First-principles data

Calculations on gaseous GaCl3(PMe3) (name: trichloro(trimethylphosphine)gallium) with binary-encounter-Bethe (BEB) theory on Hartree-Fock orbitals with an ωB97M-V threshold (remark: not checked against measurements) yield a total electron-impact ionization cross section at 10 eV of 0.00927 Å², a total electron-impact ionization cross section at 12 eV of 0.396 Å², a total electron-impact ionization cross section at 15 eV of 2.81 Å², a total electron-impact ionization cross section at 20 eV of 8.03 Å², a total electron-impact ionization cross section at 30 eV of 15.6 Å² and a total electron-impact ionization cross section at 50 eV of 21.8 Å².

Calculations on gaseous RuOBr4 (name: tetrabromooxoruthenium) with binary-encounter-Bethe (BEB) theory on Hartree-Fock orbitals with an ωB97M-V threshold (remark: not checked against measurements; Hartree-Fock's electronic state may differ from DFT's) yield a total electron-impact ionization cross section at 10 eV of 0.0328 Å², a total electron-impact ionization cross section at 12 eV of 0.600 Å², a total electron-impact ionization cross section at 15 eV of 3.30 Å², a total electron-impact ionization cross section at 20 eV of 8.09 Å², a total electron-impact ionization cross section at 30 eV of 14.3 Å² and a total electron-impact ionization cross section at 50 eV of 19.1 Å².

Calculations on gaseous SnI2 (name: tin diiodide) with binary-encounter-Bethe (BEB) theory on Hartree-Fock orbitals with an ωB97M-V threshold (remark: not checked against measurements) yield a total electron-impact ionization cross section at 10 eV of 0.382 Å², a total electron-impact ionization cross section at 12 eV of 2.19 Å², a total electron-impact ionization cross section at 15 eV of 5.39 Å², a total electron-impact ionization cross section at 20 eV of 9.32 Å², a total electron-impact ionization cross section at 30 eV of 13.3 Å² and a total electron-impact ionization cross section at 50 eV of 15.1 Å².

With binary-encounter-Bethe (BEB) theory on Hartree-Fock orbitals with an ωB97M-V threshold, we obtain for gaseous LaH(vinyl)2 (name: hydridodivinyllanthanum) (remark: not checked against measurements; Hartree-Fock's electronic state may differ from DFT's) a total electron-impact ionization cross section at 10 eV of 0.552 Å², a total electron-impact ionization cross section at 12 eV of 2.24 Å², a total electron-impact ionization cross section at 15 eV of 4.59 Å², a total electron-impact ionization cross section at 20 eV of 8.07 Å², a total electron-impact ionization cross section at 30 eV of 12.5 Å² and a total electron-impact ionization cross section at 50 eV of 16.0 Å².

With binary-encounter-Bethe (BEB) theory on Hartree-Fock orbitals with an ωB97M-V threshold, we obtain for gaseous cyclohexene (remark: not checked against measurements) a total electron-impact ionization cross section at 10 eV of 0.185 Å², a total electron-impact ionization cross section at 12 eV of 0.569 Å², a total electron-impact ionization cross section at 15 eV of 1.80 Å², a total electron-impact ionization cross section at 20 eV of 4.87 Å², a total electron-impact ionization cross section at 30 eV of 9.63 Å² and a total electron-impact ionization cross section at 50 eV of 13.7 Å².

Calculations on gaseous tBu-amd (name: the neutral radical of the N,N'-di-tert-butylacetamidinato ligand) with binary-encounter-Bethe (BEB) theory on Hartree-Fock orbitals with an ωB97M-V threshold (remark: not checked against measurements) yield a total electron-impact ionization cross section at 10 eV of 0.0985 Å², a total electron-impact ionization cross section at 12 eV of 0.481 Å², a total electron-impact ionization cross section at 15 eV of 2.29 Å², a total electron-impact ionization cross section at 20 eV of 8.36 Å², a total electron-impact ionization cross section at 30 eV of 17.9 Å² and a total electron-impact ionization cross section at 50 eV of 26.3 Å².

Calculations on gaseous Cu(hfac) (name: (hexafluoroacetylacetonato)copper) with binary-encounter-Bethe (BEB) theory on Hartree-Fock orbitals with an ωB97M-V threshold (remark: not checked against measurements; its ionization threshold is unsure; Hartree-Fock's electronic state may differ from DFT's) yield a total electron-impact ionization cross section at 10 eV of 0.0874 Å², a total electron-impact ionization cross section at 12 eV of 0.369 Å², a total electron-impact ionization cross section at 15 eV of 0.929 Å², a total electron-impact ionization cross section at 20 eV of 2.62 Å², a total electron-impact ionization cross section at 30 eV of 7.56 Å² and a total electron-impact ionization cross section at 50 eV of 13.6 Å².

Calculations on gaseous ZnO (name: zinc monoxide) with binary-encounter-Bethe (BEB) theory on Hartree-Fock orbitals with an ωB97M-V threshold (remark: not checked against measurements; its ionization threshold is unsure; spin-contaminated) yield a total electron-impact ionization cross section at 10 eV of 0.120 Å², a total electron-impact ionization cross section at 12 eV of 0.347 Å², a total electron-impact ionization cross section at 15 eV of 0.832 Å², a total electron-impact ionization cross section at 20 eV of 1.66 Å², a total electron-impact ionization cross section at 30 eV of 2.82 Å² and a total electron-impact ionization cross section at 50 eV of 3.92 Å².

With binary-encounter-Bethe (BEB) theory on Hartree-Fock orbitals with an ωB97M-V threshold, we obtain for gaseous [CuF]2 (name: copper monofluoride dimer) (remark: not checked against measurements; its ionization threshold is unsure; Hartree-Fock's electronic state may differ from DFT's) a total electron-impact ionization cross section at 10 eV of 0.0290 Å², a total electron-impact ionization cross section at 12 eV of 0.115 Å², a total electron-impact ionization cross section at 15 eV of 0.432 Å², a total electron-impact ionization cross section at 20 eV of 1.65 Å², a total electron-impact ionization cross section at 30 eV of 3.79 Å² and a total electron-impact ionization cross section at 50 eV of 6.14 Å².

Calculations on gaseous GaCpCl2 (name: dichloro(cyclopentadienyl)gallium) with binary-encounter-Bethe (BEB) theory on Hartree-Fock orbitals with an ωB97M-V threshold (remark: not checked against measurements) yield a total electron-impact ionization cross section at 10 eV of 0.184 Å², a total electron-impact ionization cross section at 12 eV of 0.828 Å², a total electron-impact ionization cross section at 15 eV of 2.74 Å², a total electron-impact ionization cross section at 20 eV of 6.89 Å², a total electron-impact ionization cross section at 30 eV of 12.8 Å² and a total electron-impact ionization cross section at 50 eV of 17.8 Å².

Calculations on gaseous Rh(NH2)(OAc)2 (name: bis(acetato)(amido)rhodium) with binary-encounter-Bethe (BEB) theory on Hartree-Fock orbitals with an ωB97M-V threshold (remark: not checked against measurements; its ionization threshold is unsure; Hartree-Fock's electronic state may differ from DFT's) yield a total electron-impact ionization cross section at 10 eV of 0.213 Å², a total electron-impact ionization cross section at 12 eV of 0.543 Å², a total electron-impact ionization cross section at 15 eV of 1.74 Å², a total electron-impact ionization cross section at 20 eV of 5.34 Å², a total electron-impact ionization cross section at 30 eV of 11.9 Å² and a total electron-impact ionization cross section at 50 eV of 18.2 Å².

With binary-encounter-Bethe (BEB) theory on Hartree-Fock orbitals with an ωB97M-V threshold, we obtain for gaseous FeBr2(CO) (name: dibromo(carbonyl)iron) (remark: not checked against measurements; its ionization threshold is unsure; Hartree-Fock's electronic state may differ from DFT's) a total electron-impact ionization cross section at 10 eV of 0.0583 Å², a total electron-impact ionization cross section at 12 eV of 0.750 Å², a total electron-impact ionization cross section at 15 eV of 2.93 Å², a total electron-impact ionization cross section at 20 eV of 5.92 Å², a total electron-impact ionization cross section at 30 eV of 9.88 Å² and a total electron-impact ionization cross section at 50 eV of 12.9 Å².

Calculations on gaseous CBr3I (name: tribromoiodomethane) with binary-encounter-Bethe (BEB) theory on Hartree-Fock orbitals with an ωB97M-V threshold (remark: not checked against measurements) yield a total electron-impact ionization cross section at 10 eV of 0.164 Å², a total electron-impact ionization cross section at 12 eV of 1.29 Å², a total electron-impact ionization cross section at 15 eV of 4.31 Å², a total electron-impact ionization cross section at 20 eV of 8.95 Å², a total electron-impact ionization cross section at 30 eV of 14.4 Å² and a total electron-impact ionization cross section at 50 eV of 18.1 Å².

Calculations on gaseous P(SiH3)2 (name: bis(silyl)phosphorus) with binary-encounter-Bethe (BEB) theory on Hartree-Fock orbitals with an ωB97M-V threshold (remark: not checked against measurements) yield a total electron-impact ionization cross section at 10 eV of 0.245 Å², a total electron-impact ionization cross section at 12 eV of 0.980 Å², a total electron-impact ionization cross section at 15 eV of 2.78 Å², a total electron-impact ionization cross section at 20 eV of 6.01 Å², a total electron-impact ionization cross section at 30 eV of 10.2 Å² and a total electron-impact ionization cross section at 50 eV of 12.6 Å².

Calculations on gaseous ZnH(tBu) (name: (tert-butyl)hydridozinc) with binary-encounter-Bethe (BEB) theory on Hartree-Fock orbitals with an ωB97M-V threshold (remark: not checked against measurements) yield a total electron-impact ionization cross section at 10 eV of 0.259 Å², a total electron-impact ionization cross section at 12 eV of 0.645 Å², a total electron-impact ionization cross section at 15 eV of 1.98 Å², a total electron-impact ionization cross section at 20 eV of 5.05 Å², a total electron-impact ionization cross section at 30 eV of 9.55 Å² and a total electron-impact ionization cross section at 50 eV of 13.3 Å².

Calculations on gaseous Ti(NMe2)(OH)3 (name: (dimethylamido)trihydroxotitanium) with binary-encounter-Bethe (BEB) theory on Hartree-Fock orbitals with an ωB97M-V threshold (remark: not checked against measurements; Hartree-Fock's electronic state may differ from DFT's) yield a total electron-impact ionization cross section at 10 eV of 0.272 Å², a total electron-impact ionization cross section at 12 eV of 0.601 Å², a total electron-impact ionization cross section at 15 eV of 1.54 Å², a total electron-impact ionization cross section at 20 eV of 4.60 Å², a total electron-impact ionization cross section at 30 eV of 9.66 Å² and a total electron-impact ionization cross section at 50 eV of 14.3 Å².